Simulation summary

Boltzmann equation in r2SCAN+rVV10 gives ScSbS3 [Pnma] (temperature: 300) an average lattice thermal conductivity at 300 K (r2SCAN+rVV10) of 2.7 W/mK, a r2SCAN BTE phonon thermal conductivity κph in the direction of poorest heat conduction at 300 K of 1.14 W/mK, a κL,max/κL,min at 300 K (r2SCAN, BTE) of 4.74, an average frequency-normalised phonon linewidth at 300 K (Boltzmann transport, r2SCAN) of 2.28 % and a coherence fraction κC/(κP + κC) at 300 K from r2SCAN BTE calculations of 7.75 %.
Boltzmann equation in r2SCAN+rVV10 gives 2H-PbI2 (temperature: 300) an average lattice thermal conductivity at 300 K (r2SCAN+rVV10) of 0.83 W/mK, a r2SCAN BTE phonon thermal conductivity κph in the direction of poorest heat conduction at 300 K of 0.49 W/mK, a κL,max/κL,min at 300 K (r2SCAN, BTE) of 2.03, an average frequency-normalised phonon linewidth at 300 K (Boltzmann transport, r2SCAN) of 4.69 % and a coherence fraction κC/(κP + κC) at 300 K from r2SCAN BTE calculations of 5.69 %.
Boltzmann equation in r2SCAN+rVV10 predicts that Y3AuO [Pnma] (temperature: 300) (remark: without scattering by electrons; metallic, and in good metals electrons carry most of the heat; the lattice part leaves out scattering by electrons, so may be too high) has an average lattice thermal conductivity at 300 K (r2SCAN+rVV10) of 2.91 W/mK, a r2SCAN BTE phonon thermal conductivity κph in the direction of poorest heat conduction at 300 K of 2.56 W/mK and a κL,max/κL,min at 300 K (r2SCAN, BTE) of 1.26.
Boltzmann equation in r2SCAN+rVV10 gives CdZn4Se5 [I-4] (temperature: 300) an average lattice thermal conductivity at 300 K (r2SCAN+rVV10) of 8.1 W/mK, a r2SCAN BTE phonon thermal conductivity κph in the direction of poorest heat conduction at 300 K of 7.60 W/mK, a κL,max/κL,min at 300 K (r2SCAN, BTE) of 1.10, an average frequency-normalised phonon linewidth at 300 K (Boltzmann transport, r2SCAN) of 1.40 % and a coherence fraction κC/(κP + κC) at 300 K from r2SCAN BTE calculations of 2.00 %.
Boltzmann equation in r2SCAN+rVV10 gives Cu2InAlTe4 [I-42m] (temperature: 300) an average lattice thermal conductivity at 300 K (r2SCAN+rVV10) of 8.65 W/mK, a r2SCAN BTE phonon thermal conductivity κph in the direction of poorest heat conduction at 300 K of 7.64 W/mK, a κL,max/κL,min at 300 K (r2SCAN, BTE) of 1.20, an average frequency-normalised phonon linewidth at 300 K (Boltzmann transport, r2SCAN) of 1.20 % and a coherence fraction κC/(κP + κC) at 300 K from r2SCAN BTE calculations of 1.00 %.
Boltzmann equation in r2SCAN+rVV10 gives Sc4GeTe4 [P4_1] (temperature: 300) (remark: without scattering by electrons; metallic, and in good metals electrons carry most of the heat; the lattice part leaves out scattering by electrons, so may be too high) an average lattice thermal conductivity at 300 K (r2SCAN+rVV10) of 4.18 W/mK, a r2SCAN BTE phonon thermal conductivity κph in the direction of poorest heat conduction at 300 K of 4.05 W/mK and a κL,max/κL,min at 300 K (r2SCAN, BTE) of 1.10.
Boltzmann equation in r2SCAN+rVV10 gives HgCd2Se3 [Imm2] (temperature: 300) an average lattice thermal conductivity at 300 K (r2SCAN+rVV10) of 0.942 W/mK, a r2SCAN BTE phonon thermal conductivity κph in the direction of poorest heat conduction at 300 K of 0.81 W/mK, a κL,max/κL,min at 300 K (r2SCAN, BTE) of 1.40, an average frequency-normalised phonon linewidth at 300 K (Boltzmann transport, r2SCAN) of 4.36 % and a coherence fraction κC/(κP + κC) at 300 K from r2SCAN BTE calculations of 9.93 %.
Boltzmann equation in r2SCAN+rVV10 gives Li5YS4 [C2/m] (temperature: 300) an average lattice thermal conductivity at 300 K (r2SCAN+rVV10) of 2.04 W/mK, a r2SCAN BTE phonon thermal conductivity κph in the direction of poorest heat conduction at 300 K of 1.67 W/mK, a κL,max/κL,min at 300 K (r2SCAN, BTE) of 1.42, an average frequency-normalised phonon linewidth at 300 K (Boltzmann transport, r2SCAN) of 6.91 % and a coherence fraction κC/(κP + κC) at 300 K from r2SCAN BTE calculations of 15.17 %.
Boltzmann equation in r2SCAN+rVV10 predicts that Tm2C2Te [C2/m] (temperature: 300) (remark: without scattering by electrons; metallic, and in good metals electrons carry most of the heat; the lattice part leaves out scattering by electrons, so may be too high) has an average lattice thermal conductivity at 300 K (r2SCAN+rVV10) of 7.6 W/mK, a r2SCAN BTE phonon thermal conductivity κph in the direction of poorest heat conduction at 300 K of 6.96 W/mK and a κL,max/κL,min at 300 K (r2SCAN, BTE) of 1.19.
Boltzmann equation in r2SCAN+rVV10 gives Bi8Te3 [R-3m] (remark: without scattering by electrons; metallic, and in good metals electrons carry most of the heat; the lattice part leaves out scattering by electrons, so may be too high) an average lattice thermal conductivity at 300 K (r2SCAN+rVV10) of 1.6 W/mK.
Boltzmann equation in r2SCAN+rVV10 gives Zn3BeTe4 [I-42m] (temperature: 300) an average lattice thermal conductivity at 300 K (r2SCAN+rVV10) of 15.8 W/mK, a r2SCAN BTE phonon thermal conductivity κph in the direction of poorest heat conduction at 300 K of 15.20 W/mK, a κL,max/κL,min at 300 K (r2SCAN, BTE) of 1.06, an average frequency-normalised phonon linewidth at 300 K (Boltzmann transport, r2SCAN) of 0.68 % and a coherence fraction κC/(κP + κC) at 300 K from r2SCAN BTE calculations of 0.57 %.
Boltzmann equation in r2SCAN+rVV10 gives AgZnGaTe3 [I-42d] (temperature: 300) an average lattice thermal conductivity at 300 K (r2SCAN+rVV10) of 2.49 W/mK, a r2SCAN BTE phonon thermal conductivity κph in the direction of poorest heat conduction at 300 K of 2.07 W/mK, a κL,max/κL,min at 300 K (r2SCAN, BTE) of 1.31 and an average frequency-normalised phonon linewidth at 300 K (Boltzmann transport, r2SCAN) of 2.19 %.
Boltzmann equation in r2SCAN+rVV10 predicts that GeSe2 [R-3m] (remark: without scattering by electrons) has an average lattice thermal conductivity at 300 K (r2SCAN+rVV10) of 5.4 W/mK.
Boltzmann equation in r2SCAN+rVV10 gives Hg2Cd2ZnSe5 [C2] (temperature: 300) an average lattice thermal conductivity at 300 K (r2SCAN+rVV10) of 0.663 W/mK, a r2SCAN BTE phonon thermal conductivity κph in the direction of poorest heat conduction at 300 K of 0.60 W/mK, a κL,max/κL,min at 300 K (r2SCAN, BTE) of 1.21, an average frequency-normalised phonon linewidth at 300 K (Boltzmann transport, r2SCAN) of 5.27 % and a coherence fraction κC/(κP + κC) at 300 K from r2SCAN BTE calculations of 18.37 %.
Boltzmann equation in r2SCAN+rVV10 gives CdGaSbTe [Pca2_1] (temperature: 300) an average lattice thermal conductivity at 300 K (r2SCAN+rVV10) of 4.2 W/mK, a r2SCAN BTE phonon thermal conductivity κph in the direction of poorest heat conduction at 300 K of 3.99 W/mK, a κL,max/κL,min at 300 K (r2SCAN, BTE) of 1.15, an average frequency-normalised phonon linewidth at 300 K (Boltzmann transport, r2SCAN) of 1.40 % and a coherence fraction κC/(κP + κC) at 300 K from r2SCAN BTE calculations of 2.00 %.
Boltzmann equation in r2SCAN+rVV10 predicts that CaSn4Te5 [R-3m] (temperature: 300) has an average lattice thermal conductivity at 300 K (r2SCAN+rVV10) of 1.06 W/mK, a r2SCAN BTE phonon thermal conductivity κph in the direction of poorest heat conduction at 300 K of 0.93 W/mK, a κL,max/κL,min at 300 K (r2SCAN, BTE) of 1.20, an average frequency-normalised phonon linewidth at 300 K (Boltzmann transport, r2SCAN) of 4.59 % and a coherence fraction κC/(κP + κC) at 300 K from r2SCAN BTE calculations of 33.60 %.
Boltzmann equation in r2SCAN+rVV10 predicts that Hg2CdTe3 [Imm2] (temperature: 300) (remark: without scattering by electrons) has an average lattice thermal conductivity at 300 K (r2SCAN+rVV10) of 0.70 W/mK, a r2SCAN BTE phonon thermal conductivity κph in the direction of poorest heat conduction at 300 K of 0.62 W/mK and a κL,max/κL,min at 300 K (r2SCAN, BTE) of 1.12.
Boltzmann equation in r2SCAN+rVV10 predicts that CuPt2Se4 [Fd-3m] (temperature: 300) (remark: without scattering by electrons; metallic, and in good metals electrons carry most of the heat; the lattice part leaves out scattering by electrons, so may be too high) has an average lattice thermal conductivity at 300 K (r2SCAN+rVV10) of 7.19 W/mK, a r2SCAN BTE phonon thermal conductivity κph in the direction of poorest heat conduction at 300 K of 7.19 W/mK and a κL,max/κL,min at 300 K (r2SCAN, BTE) of 1.00.
As measured, CuInTe2 (I-42d) has a thermal conductivity of 4.9 W/(m K) (chalcopyrite, 300 K). Boltzmann equation in r2SCAN+rVV10 gives chalcopyrite CuInTe2 (temperature: 300) an average lattice thermal conductivity at 300 K (r2SCAN+rVV10) of 8.13 W/mK, a r2SCAN BTE phonon thermal conductivity κph in the direction of poorest heat conduction at 300 K of 8.01 W/mK, a κL,max/κL,min at 300 K (r2SCAN, BTE) of 1.02, an average frequency-normalised phonon linewidth at 300 K (Boltzmann transport, r2SCAN) of 1.42 % and a coherence fraction κC/(κP + κC) at 300 K from r2SCAN BTE calculations of 1.80 %.
Boltzmann equation in r2SCAN+rVV10 gives ZnSiAsP [Cc] (temperature: 300) an average lattice thermal conductivity at 300 K (r2SCAN+rVV10) of 23.44 W/mK, a r2SCAN BTE phonon thermal conductivity κph in the direction of poorest heat conduction at 300 K of 21.93 W/mK, a κL,max/κL,min at 300 K (r2SCAN, BTE) of 1.13, an average frequency-normalised phonon linewidth at 300 K (Boltzmann transport, r2SCAN) of 0.69 % and a coherence fraction κC/(κP + κC) at 300 K from r2SCAN BTE calculations of 0.30 %.
As measured, CuInS2 (I-42d) has a thermal conductivity of 0.037 W/(cm K), or 3.7 W/(m K) (chalcopyrite). Boltzmann equation in r2SCAN+rVV10 predicts that roquesite (CuInS2) (temperature: 300) has an average lattice thermal conductivity at 300 K (r2SCAN+rVV10) of 9.92 W/mK, a r2SCAN BTE phonon thermal conductivity κph in the direction of poorest heat conduction at 300 K of 9.59 W/mK, a κL,max/κL,min at 300 K (r2SCAN, BTE) of 1.10, an average frequency-normalised phonon linewidth at 300 K (Boltzmann transport, r2SCAN) of 1.72 % and a coherence fraction κC/(κP + κC) at 300 K from r2SCAN BTE calculations of 1.61 %.
Measurements on InSb (F-43m) find a thermal conductivity of 0.16 W/(cm K) (300 K, lattice part, n-type). Boltzmann equation in r2SCAN+rVV10 predicts that zincblende InSb (temperature: 300) has an average lattice thermal conductivity at 300 K (r2SCAN+rVV10) of 15.7 W/mK, a r2SCAN BTE phonon thermal conductivity κph in the direction of poorest heat conduction at 300 K of 15.75 W/mK, a κL,max/κL,min at 300 K (r2SCAN, BTE) of 1.00, an average frequency-normalised phonon linewidth at 300 K (Boltzmann transport, r2SCAN) of 1.00 % and a coherence fraction κC/(κP + κC) at 300 K from r2SCAN BTE calculations of 1.00 %.
Boltzmann equation in r2SCAN+rVV10 predicts that MgZn3O4 [Pmn21] (temperature: 300) has an average lattice thermal conductivity at 300 K (r2SCAN+rVV10) of 26.7 W/mK, a r2SCAN BTE phonon thermal conductivity κph in the direction of poorest heat conduction at 300 K of 24.86 W/mK, a κL,max/κL,min at 300 K (r2SCAN, BTE) of 1.22, an average frequency-normalised phonon linewidth at 300 K (Boltzmann transport, r2SCAN) of 1.00 % and a coherence fraction κC/(κP + κC) at 300 K from r2SCAN BTE calculations of 1.00 %.
Boltzmann equation in r2SCAN+rVV10 gives ZnBeTe2 [I-42d] (temperature: 300) an average lattice thermal conductivity at 300 K (r2SCAN+rVV10) of 16.71 W/mK, a r2SCAN BTE phonon thermal conductivity κph in the direction of poorest heat conduction at 300 K of 15.89 W/mK, a κL,max/κL,min at 300 K (r2SCAN, BTE) of 1.08, an average frequency-normalised phonon linewidth at 300 K (Boltzmann transport, r2SCAN) of 0.51 % and a coherence fraction κC/(κP + κC) at 300 K from r2SCAN BTE calculations of 0.86 %.
Boltzmann equation in r2SCAN+rVV10 predicts that MgAlCrS4 [Pnma] (temperature: 300) (remark: without scattering by spins) has an average lattice thermal conductivity at 300 K (r2SCAN+rVV10) of 8.11 W/mK, a r2SCAN BTE phonon thermal conductivity κph in the direction of poorest heat conduction at 300 K of 5.25 W/mK and a κL,max/κL,min at 300 K (r2SCAN, BTE) of 1.88.
Boltzmann equation in r2SCAN+rVV10 predicts that MgHgTe2 [I-42d] (temperature: 300) has an average lattice thermal conductivity at 300 K (r2SCAN+rVV10) of 0.715 W/mK, a r2SCAN BTE phonon thermal conductivity κph in the direction of poorest heat conduction at 300 K of 0.71 W/mK, a κL,max/κL,min at 300 K (r2SCAN, BTE) of 1.03, an average frequency-normalised phonon linewidth at 300 K (Boltzmann transport, r2SCAN) of 4.95 % and a coherence fraction κC/(κP + κC) at 300 K from r2SCAN BTE calculations of 12.04 %.
Boltzmann equation in r2SCAN+rVV10 predicts that Cd4TeS3 [I-42m] (temperature: 300) has an average lattice thermal conductivity at 300 K (r2SCAN+rVV10) of 4.55 W/mK, a r2SCAN BTE phonon thermal conductivity κph in the direction of poorest heat conduction at 300 K of 4.17 W/mK, a κL,max/κL,min at 300 K (r2SCAN, BTE) of 1.14, an average frequency-normalised phonon linewidth at 300 K (Boltzmann transport, r2SCAN) of 1.58 % and a coherence fraction κC/(κP + κC) at 300 K from r2SCAN BTE calculations of 2.28 %.
Boltzmann equation in r2SCAN+rVV10 gives MgSiAsP [Cc] (temperature: 300) an average lattice thermal conductivity at 300 K (r2SCAN+rVV10) of 18.1 W/mK, a r2SCAN BTE phonon thermal conductivity κph in the direction of poorest heat conduction at 300 K of 16.66 W/mK, a κL,max/κL,min at 300 K (r2SCAN, BTE) of 1.21, an average frequency-normalised phonon linewidth at 300 K (Boltzmann transport, r2SCAN) of 0.70 % and a coherence fraction κC/(κP + κC) at 300 K from r2SCAN BTE calculations of 0.00 %.
Boltzmann equation in r2SCAN+rVV10 gives Zn3BeS4 [I-42m] (temperature: 300) an average lattice thermal conductivity at 300 K (r2SCAN+rVV10) of 19.43 W/mK, a r2SCAN BTE phonon thermal conductivity κph in the direction of poorest heat conduction at 300 K of 19.28 W/mK, a κL,max/κL,min at 300 K (r2SCAN, BTE) of 1.02, an average frequency-normalised phonon linewidth at 300 K (Boltzmann transport, r2SCAN) of 0.73 % and a coherence fraction κC/(κP + κC) at 300 K from r2SCAN BTE calculations of 0.63 %.
Boltzmann equation in r2SCAN+rVV10 predicts that Sc3AsTe3 [Pm-3m] (temperature: 300) (remark: without scattering by electrons; metallic, and in good metals electrons carry most of the heat; the lattice part leaves out scattering by electrons, so may be too high) has an average lattice thermal conductivity at 300 K (r2SCAN+rVV10) of 6.01 W/mK, a r2SCAN BTE phonon thermal conductivity κph in the direction of poorest heat conduction at 300 K of 6.01 W/mK and a κL,max/κL,min at 300 K (r2SCAN, BTE) of 1.00.
Boltzmann equation in r2SCAN+rVV10 gives Rb2Zn3SiP4 [Ibam] (temperature: 300) an average lattice thermal conductivity at 300 K (r2SCAN+rVV10) of 2.55 W/mK, a r2SCAN BTE phonon thermal conductivity κph in the direction of poorest heat conduction at 300 K of 1.54 W/mK, a κL,max/κL,min at 300 K (r2SCAN, BTE) of 2.09, an average frequency-normalised phonon linewidth at 300 K (Boltzmann transport, r2SCAN) of 2.37 % and a coherence fraction κC/(κP + κC) at 300 K from r2SCAN BTE calculations of 7.06 %.
Boltzmann equation in r2SCAN+rVV10 gives MgCdSe2 [I-42d] (temperature: 300) an average lattice thermal conductivity at 300 K (r2SCAN+rVV10) of 5.19 W/mK, a r2SCAN BTE phonon thermal conductivity κph in the direction of poorest heat conduction at 300 K of 5.12 W/mK, a κL,max/κL,min at 300 K (r2SCAN, BTE) of 1.02, an average frequency-normalised phonon linewidth at 300 K (Boltzmann transport, r2SCAN) of 1.20 % and a coherence fraction κC/(κP + κC) at 300 K from r2SCAN BTE calculations of 2.07 %.